Computed values

Compound & Case & Theory & Vacuum work function [eV] \\
\hline
VO2 & (100) film, about 11 Å thick & DFT (PBE) & 5.74 \\